Y2Ni5B4 [C2/m] by DFT (r2SCAN) → shear modulus μ 83 GPa, E 213 GPa
AlInCu2S4 [I-4] by DFT (r2SCAN) → shear modulus μ 32 GPa, E 84 GPa
perovskite VScO3 by DFT (r2SCAN) → shear modulus μ 76 GPa, E 203 GPa
In2Te [P-3m1] by DFT (r2SCAN) → shear modulus μ 16 GPa, E 40 GPa
Ag2CrO2 [P-3m1] by DFT (r2SCAN) → shear modulus μ 44 GPa, E 119 GPa
Sc2GeN [P63/mmc] by DFT (r2SCAN) → shear modulus μ 88 GPa, E 216 GPa
Sn3Zr5Si [P63/mcm] by DFT (r2SCAN) → shear modulus μ 80 GPa, E 195 GPa
Ag2GeS3 [Cmc21] by r2SCAN+rVV10 → shear modulus μ 13 GPa, E 36 GPa
SbTe3 [P4/mmm] by r2SCAN+rVV10 → shear modulus μ 11 GPa, E 30 GPa
tetragonal LiBO2 by DFT (r2SCAN) → shear modulus μ 121 GPa, E 294 GPa
Ti5PtBa6O18 [P3m1] by r2SCAN+rVV10 → shear modulus μ 79 GPa, E 200 GPa
Hg2CuBS4 [I-4] by r2SCAN+rVV10 → shear modulus μ 29 GPa, E 78 GPa
Ni3Ta2 [P4/nmm] by DFT (r2SCAN) → shear modulus μ 91 GPa, E 241 GPa
SrB2S4 [P21/c] by DFT (r2SCAN) → shear modulus μ 28 GPa, E 71 GPa
LiLaC2N4 [P21/m] by r2SCAN+rVV10 → shear modulus μ 27 GPa, E 74 GPa
GaNi6Si [Fm-3m] by DFT (r2SCAN) → shear modulus μ 108 GPa, E 279 GPa
GaAl2P3 [Cc] by DFT (r2SCAN) → shear modulus μ 53 GPa, E 134 GPa
PrSF [P4/nmm] by r2SCAN+rVV10 → shear modulus μ 55 GPa, E 141 GPa
CuAg9 [P4/mmm] by DFT (r2SCAN) → shear modulus μ 28 GPa, E 79 GPa
Ta2AlO6 [P42/mnm] by r2SCAN+rVV10 → shear modulus μ 130 GPa, E 336 GPa
Ti4CuN2 [Cmcm] by DFT (r2SCAN) → shear modulus μ 122 GPa, E 305 GPa
K3BaPt8 [R3m] by DFT (r2SCAN) → shear modulus μ 58 GPa, E 148 GPa
Ba3HgIn [Pmc21] by r2SCAN+rVV10 → shear modulus μ 6 GPa, E 17 GPa
InSc3S6 [I41/amd] by DFT (r2SCAN) → shear modulus μ 27 GPa, E 70 GPa
Ge7Si9 [P1] by r2SCAN+rVV10 → shear modulus μ 64 GPa, E 154 GPa
Ga5Mn2Hf [I4/mmm] by DFT (r2SCAN) → shear modulus μ 69 GPa, E 168 GPa
Ba3YB3O9 [R-3] by DFT (r2SCAN) → shear modulus μ 38 GPa, E 98 GPa
Zr5Mg3 [Pmm2] by DFT (r2SCAN) → shear modulus μ 28 GPa, E 73 GPa
AlB2 [P6/mmm] by DFT-PBEsol → shear modulus μ 125 GPa, E 307 GPa [experimental value: Young's modulus 500 GPa (single crystal, platelets, tensile, in platelet plane)]
IrPb15K8Cs8Cl48 [P1] by r2SCAN+rVV10 → shear modulus μ 8 GPa, E 21 GPa
Cr3Sr4O9 [P3] by DFT (r2SCAN) → shear modulus μ 66 GPa, E 168 GPa
Y5PS4 [I4/m] by r2SCAN+rVV10 → shear modulus μ 56 GPa, E 141 GPa